DFT results

* NbS2H (R3m), sheet, 1 layer: r2SCAN+D3(BJ) electron affinity 4.33 eV